First-principles data

Ti$_{4}$Ge$_{2}$C$_{3}$ (space group R-3m, #166), (01-18) facet by DFT (r2SCAN) => workfunction 4.12 eV
W2RuN (space group P63/mmc), (0001) surface by DFT (r2SCAN) => workfunction 5.48 eV
TaIrB3 (space group Cmcm), (101) surface by DFT (r2SCAN) => workfunction 4.76 eV
KIn$_{4}$ (space group I4/mmm, #139), (110) facet by DFT (r2SCAN) => workfunction 3.48 eV
TaPtSi (space group Pnma), (012) surface by DFT (r2SCAN) => workfunction 4.57 eV
NaGe (space group I4$_{1}$/a, #88), (310) facet by DFT (r2SCAN) => workfunction 2.72 eV
Ti$_{3}$Al$_{7}$ (space group C2/m, #12), (510) facet by DFT (r2SCAN) => workfunction 4.41 eV
WPd$_{12}$ (space group Im-3, #204), (211) facet by DFT (r2SCAN) => workfunction 4.70 eV
Ti$_{2}$CuAuSi$_{2}$ (space group Immm, #71), (110) facet by DFT (r2SCAN) => workfunction 4.64 eV
W$_{4}$BeB$_{4}$ (space group Cmcm, #63), (151) facet by DFT (r2SCAN) => workfunction 4.78 eV
pyrite-type PdSb$_{2}$, (100) facet by DFT (r2SCAN) => workfunction 4.57 eV
TaPt (space group P4/mmm, #123), (201) facet by DFT (r2SCAN) => workfunction 4.66 eV